First-principles data

## a-InGaZnO<sub>4</sub> obtained at a quenching rate of 270 K ps⁻¹, O atom (of a hydroxyl; neighbours Ga at 1.93 Å (which has 4 O), Zn at 2.00 Å (4 O), Ga at 2.29 Å (5 O); H at 0.968 Å; 0.97 Å from the defect) at interstitial H (charge +1; as a hydroxyl; nearest metals Ga at 2.5 Å, Zn at 2.5 Å, Ga at 2.7 Å, Ga at 3.4 Å and In at 3.4 Å)
LAK on r2SCAN geometries results
remark: such values missed their lab check; a learned potential made the glass
¹⁷O C_Q: -6.85 MHz
asymmetry parameter η of the electric field gradient tensor: 0.40